First-principles data

ScCu₄Cd (F4̄3m, cubic); PET-OMAD-S (machine-learned potential); isotropic shear modulus μ (Hill approximation): 61.16 GPa; VRH Young's modulus: 156.4 GPa; c11: 185.8 GPa; c12: 84.00 GPa; c44: 69.13 GPa; Poisson's ratio (Hill): 0.279
NbWIr₆ (P6̄m2, hexagonal); PET-OMat-S (machine-learned potential); isotropic shear modulus μ (Hill approximation): 182.5 GPa; VRH Young's modulus: 458.4 GPa; c11: 567.4 GPa; c12: 182.6 GPa; c13: 166.7 GPa; c33: 652.3 GPa
La₅P₄As (Immm, orthorhombic); SevenNet-l3i5 (machine-learned potential); isotropic shear modulus μ (Hill approximation): 36.79 GPa; VRH Young's modulus: 94.38 GPa; Poisson's ratio (Hill): 0.283; isotropic aggregate VP: 4.790 km s⁻¹; transverse acoustic velocity vT in polycrystalline form: 2.636 km s⁻¹; Debye temperature ΘD from the average sound velocity: 288.0 K
Sn₉Si (R3m, rhombohedral); PET-OMat-S (machine-learned potential); isotropic shear modulus μ (Hill approximation): 20.54 GPa; VRH Young's modulus: 51.98 GPa; c11: 68.01 GPa; c12: 24.30 GPa; c13: 18.29 GPa; c33: 74.98 GPa
TiRu₂RhAl₂ (Cmmm, orthorhombic); PET-OMat-S (machine-learned potential); isotropic shear modulus μ (Hill approximation): 102.7 GPa; VRH Young's modulus: 263.4 GPa; Poisson's ratio (Hill): 0.282; isotropic aggregate VP: 6.467 km s⁻¹; transverse acoustic velocity vT in polycrystalline form: 3.563 km s⁻¹; Debye temperature ΘD from the average sound velocity: 491.5 K
LuRhF₆ (R3̄, rhombohedral); SevenNet-0 (machine-learned potential); isotropic shear modulus μ (Hill approximation): 21.29 GPa; VRH Young's modulus: 49.36 GPa; c11: 44.67 GPa; c12: -1.64 GPa; c13: 22.69 GPa; c33: 64.43 GPa
Zr₆Si₂P (P6̄2m, hexagonal); PET-MAD-S 1.6 (machine-learned potential); isotropic shear modulus μ (Hill approximation): 60.07 GPa; VRH Young's modulus: 153.1 GPa; c11: 189.2 GPa; c12: 71.64 GPa; c13: 84.11 GPa; c33: 160.2 GPa
Mg₂GeO₄ (I4̄2d, tetragonal); SevenNet-0 (machine-learned potential); isotropic shear modulus μ (Hill approximation): 37.91 GPa; VRH Young's modulus: 99.91 GPa; c11: 115.3 GPa; c12: 78.30 GPa; c13: 74.37 GPa; c33: 141.1 GPa; vs measured: Mg2GeO4 (spinel, Fd-3m): shear modulus = 110 GPa (single crystal, 298 K)
Ni₅Ag (P4/mmm, tetragonal); EAM (force field); isotropic shear modulus μ (Hill approximation): 52.91 GPa; VRH Young's modulus: 140.1 GPa; c11: 227.9 GPa; c12: 61.09 GPa; c13: 111.7 GPa; c33: 166.1 GPa
LiInF₄ (Cmmm, orthorhombic); PET-MAD-S 1.6 (machine-learned potential); isotropic shear modulus μ (Hill approximation): 35.09 GPa; VRH Young's modulus: 89.68 GPa; Poisson's ratio (Hill): 0.278; isotropic aggregate VP: 5.016 km s⁻¹; transverse acoustic velocity vT in polycrystalline form: 2.782 km s⁻¹; Debye temperature ΘD from the average sound velocity: 402.2 K
Fe₂MnPd (Cmmm, orthorhombic); PET-OMat-S (machine-learned potential) (remark: not the ground state); isotropic shear modulus μ (Hill approximation): 69.60 GPa; VRH Young's modulus: 171.2 GPa; Poisson's ratio (Hill): 0.230; isotropic aggregate VP: 4.726 km s⁻¹; transverse acoustic velocity vT in polycrystalline form: 2.799 km s⁻¹; Debye temperature ΘD from the average sound velocity: 395.0 K
MgZrIrRh (F4̄3m, cubic); SevenNet-l3i5 (machine-learned potential); isotropic shear modulus μ (Hill approximation): 37.40 GPa; VRH Young's modulus: 104.2 GPa; c11: 182.8 GPa; c12: 151.6 GPa; c44: 66.22 GPa; Poisson's ratio (Hill): 0.393
Al₂SeSH₂ (P1, triclinic); BEEF-vdW; isotropic shear modulus μ (Hill approximation): 9.97 GPa; VRH Young's modulus: 24.82 GPa; highest zone-center phonon frequency of the computed cell: 4422 cm^-1; Poisson's ratio (Hill): 0.245
ZrWN (Imma, orthorhombic); PET-MAD-S 1.6 (machine-learned potential); isotropic shear modulus μ (Hill approximation): 86.84 GPa; VRH Young's modulus: 230.2 GPa; Poisson's ratio (Hill): 0.325; isotropic aggregate VP: 5.325 km s⁻¹; transverse acoustic velocity vT in polycrystalline form: 2.709 km s⁻¹; Debye temperature ΘD from the average sound velocity: 379.4 K
BaZnAsH (P4/nmm, tetragonal); PET-MAD-S 1.6 (machine-learned potential); isotropic shear modulus μ (Hill approximation): 30.16 GPa; VRH Young's modulus: 72.85 GPa; c11: 100.1 GPa; c12: 12.20 GPa; c13: 26.48 GPa; c33: 52.96 GPa
SnSi4O9 (C2); MACE-MPA-0 (machine-learned potential); isotropic shear modulus μ (Hill approximation): 55.05 GPa; VRH Young's modulus: 141.6 GPa; Poisson's ratio (Hill): 0.286; isotropic aggregate VP: 6.887 km s⁻¹; transverse acoustic velocity vT in polycrystalline form: 3.769 km s⁻¹; Debye temperature ΘD from the average sound velocity: 554.6 K